Computed values

amorphous ternary oxide containing indium and zinc in a mole ratio of 1 to 2, O atom (bonded to 1 In and 3 Zn; 3.23 Å from the defect) at an O vacancy (charge +2; the missing O was bonded to 1 In and 3 Zn; nearest metals Zn at 1.9 Å, Zn at 2.3 Å, In at 2.3 Å, Zn at 2.6 Å and Zn at 2.9 Å) by LAK on r2SCAN geometries (remark: such values missed their lab check; a learned potential made the glass) → ¹⁷O C_Q 3.29 MHz
(101) face of α-cristobalite (SiO$_{2}$) bearing 4.9 single silanols (≡Si–OH) per square nanometre, reaction O-SiH2(SiH3)* + H2O → O-SiH2(OH)* + SiH4 (co-reactant's ligand exchange; following O-H* + Si3H8 → O-SiH2(SiH3)* + SiH4; the grafted Si is bonded to one O of the surface), 1.63 nm² cell by transition-state theory on HSE06-D3(BJ)//r2SCAN+rVV10 with a CCSD(T) cluster correction (remark: r2SCAN+rVV10 missed its lab check on barriers) → log10 of the rate constant (s⁻¹) for reaction from the adsorbed state at 300 °C -3.1, log10 of the rate constant (s⁻¹) for reaction from the adsorbed state at 400 °C -1.0
otherwise clean InP(111)A (2×2), reaction C2H5* → H* + C2H4(g) (β-hydride elimination; the group's β H atom goes to a surface P atom that is bonded to its site) at two bonded surface atoms (In-C2H5 and bare P), 1.80 nm² cell by transition-state theory on rev-vdW-DF2//r2SCAN+rVV10 (remark: not checked against measurements; its electronic state is in doubt) → log₁₀ of the first-order rate constant for barrier crossing at 400 °C, in s⁻¹ 4.3, log₁₀ of the first-order rate constant for barrier crossing at 550 °C, in s⁻¹ 5.9, log₁₀ of the first-order rate constant for barrier crossing at 700 °C, in s⁻¹ 6.9
adsorbate-free β-Ga$_{2}$O$_{3}$(010), surface O atom (bonded to 2 Ga, and to Ti of the adsorbate; 0.1 Å above the adsorbate-free surface's top heavy atom) beside the adsorbed product of the step TiCl4 → TiCl3* + Cl*, coverage 0.73 per nm² by r2SCAN ΔSCF on r2SCAN+rVV10 geometries (remark: its lab check passed, but had no case like this; the surface is metastable, as it has a lower form; the product may have lower forms) → O 1s binding energy (referenced to the vacuum level of the adsorbate-free surface, calibrated to one measured line) 537.22 eV, ΔE$_{B}$(O 1s) relative to the substrate line 0.87 eV, O 1s core-level shift excluding final-state screening, relative to the same line of the substrate 1.27 eV, O 1s XPS shift due to final-state effects, measured from the substrate's own peak -0.40 eV